AuSc4N3 (No. 194) / r²SCAN / universal anisotropy index A^U 0.11
Ag2InF6 (P21/c) / r²SCAN / universal anisotropy index A^U 6.2
Sr2AgZn3Sn4 (No. 115) / r²SCAN / universal anisotropy index A^U 0.62
Fe3Ge2 (P-6m2) / r²SCAN / universal anisotropy index A^U 1.2